Calculated properties

Al-doped 4H-SiC (P6₃mc, 3.0×10²¹ cm⁻³, 6.25% of C sites substituted), periodic array of neutral dopants, site beside 4 Si (hexagonal), at the undoped r2SCAN lattice, site symmetry 3m, no spin-orbit coupling by TASK on r²SCAN geometries (remark: not checked against measurements; another form is close in energy, and other methods may prefer it) => calculated mean energy of the second-lowest minority-spin impurity band in the gap (above the valence band edge) 1.64 eV, calculated bottom of the second-lowest minority-spin impurity band in the gap (above the valence band edge) 1.10 eV, calculated top of the second-lowest minority-spin impurity band in the gap (above the valence band edge) 2.95 eV, filling of the second-lowest minority-spin impurity band in the gap 84 %, share on Al of the second-lowest minority-spin impurity band in the gap 22 %, projection of the second-lowest minority-spin in-gap impurity band onto the atoms adjacent to Al 33 %